First-principles data

We ran r2SCAN+rVV10 on the (1 1 1) face of spinel zinc rhodium oxide and found that its surface energy per unit area is 2.00 J/m^2.

We ran r²SCAN on the (2 1 1) face of As$_{2}$NbNi$_{4}$ (P4$_{2}$/mnm) (non-spin-polarized) and found that its surface energy per unit area is 1.49 J/m^2.